- C9H14AgN5S3 (P63/m, No. 176): r2SCAN+rVV10 electron effective mass m* 1.20 m0
- Sr5MnS6 (C2/m, No. 12): r2SCAN+rVV10 elastic constant C44 39.6 GPa, elastic constant C55 41.7 GPa, elastic constant C66 33.1 GPa, elastic constant C15 -10.6 GPa, elastic constant C25 8.1 GPa, elastic constant C35 -0.8 GPa
- Li2CaSiO4 (I-42m): DFT-r2SCAN bulk modulus K 103 GPa
- UPuFeIr (F-43m, No. 216): DFT-r2SCAN reflectance at a wavelength of 450 nm 58 %, reflectance at a wavelength of 550 nm 68 %, reflectance at a wavelength of 633 nm 68 %, reflectance at a wavelength of 650 nm 68 %
- HoIrIn (P-62m): DFT-r2SCAN 5d-projected electron count per Ho site in the occupied bands 2.1, occupied Ho 5d band centre relative to EF -2.70 eV, 5d-projected electron count per Ir site in the occupied bands 8.2, occupied Ir 5d band centre relative to EF -2.39 eV, 5s-projected electron count per In site in the occupied bands 1.1, occupied In 5s band centre relative to EF -6.19 eV
- FrYTe2 (R-3m, No. 166): r2SCAN+rVV10 atomic volume 39.8 Å³/atom
- Zn3Al2 (R-3m, No. 166): DFT-r2SCAN rigidity modulus 35.7 GPa, Young's modulus (Y) 94.3 GPa, Poisson's ratio 0.32, theoretical density 5.50 g/cm3, inverse volume compressibility 84.4 GPa, universal anisotropy 2.6
- Sc4GeC2S (P-6m2, No. 187): DFT-r2SCAN rigidity modulus 85.8 GPa, Young's modulus (Y) 208 GPa, Poisson's ratio 0.21, theoretical density 3.98 g/cm3, inverse volume compressibility 119 GPa, universal anisotropy 0.04
- Ga2AsS4 (P4/nnc): r2SCAN shifted to the HSE06 gap direct absorption onset at α = 1 μm⁻¹ 2.96 eV, theoretical offset of the absorption onset above the band gap 0.12 eV, direct absorption onset at α = 10 μm⁻¹ 3.05 eV, linear absorption coefficient (direct transitions, 589 nm) 0.00 per μm, η_max of an ideal 0.5 μm thick solar cell (direct transitions only) 4.8 %
- Fe2RuZnN (P4/mmm, No. 123): DFT-r2SCAN maximum integrated spin magnetization within an atomic sphere 2.39 μB, stabilization energy of the best altermagnetic state over the best competing magnetic state -187 meV per magnetic atom
- Ta3Ru2 (P4/mmm): DFT-r2SCAN density of states at the Fermi energy 0.80 per eV per atom
- YCd3 (Cmcm): DFT-r2SCAN Y 4d partial density of states at the Fermi level per eV per Y atom 1.09, Cd 4d partial density of states at the Fermi level per eV per Cd atom 0.010
- Sr2ScRhO5 (Cmc21, No. 36): DFT-r2SCAN energy separation between the two highest valence bands 0.00 eV
- Mg8Pd2In3 (Cmmm, No. 65): DFT-r2SCAN average QTAIM charge of Mg 1.43 e, average QTAIM charge of Pd -3.30 e, average QTAIM charge of In -1.62 e
- TbTmAg2O4 (P-3m1): r2SCAN shifted to the HSE06 gap real part of the refractive index at 589 nm with the electric field perpendicular to c 2.17, real part of the refractive index for E ∥ c at 589 nm 2.08
- SrAlPuO6 (P-31c, No. 163): r2SCAN+U abs(m_spin) on Pu (SOC) 1.15 μB, total spin magnetization with SOC 0.97 μB per formula unit
- LaCu5Ga7 (Imm2, No. 44): DFT-r2SCAN elastic constant C44 49.1 GPa, elastic constant C55 60.5 GPa, elastic constant C66 58.2 GPa
- Mg5Rh2 (P63/mmc): DFT-r2SCAN bulk modulus K 77 GPa
- MnNpBr6 (R-3): r2SCAN+U+rVV10 effective mass of electrons in the (001) plane 12 m0, electron m* (∥ c) 4.2 m0
- SrCu2(BO3)2 (I4/mcm, No. 140): DFT-r2SCAN mean Sr Bader volume 16.8 Å3, mean Cu Bader volume 12.4 Å3, mean B Bader volume 1.6 Å3, mean O Bader volume 15.1 Å3
- FrNa2F3 (I4/mmm, No. 139): DFT-HSE06 theoretical VBM–CBM gap 7.31 eV
- Ba2MgC6O6N6 (R-3, No. 148): DFT-r2SCAN bulk modulus K 72 GPa
- Sr2Cu (C2/m, No. 12): r2SCAN+rVV10 relative change in magnetic moment per unit volumetric strain, (dM/M)/(dV/V) -0.39, inverse volume compressibility 15.8 GPa
- TiSbS2 (R-3m, No. 166), 121Sb Mössbauer spectroscopy: DFT-r2SCAN Sb isomer shift relative to InSb -5.23 mm/s, electric quadrupole interaction parameter eQV_zz for antimony -11.31 mm/s, EFG Vzz (Sb) 25.8 ×10²¹ V/m², ηQ(Sb) 0.00